compound	space group	functional	bulk elastic modulus [GPa]
GaAlNP	R3m	MACE-MPA-0 (machine-learned potential)	88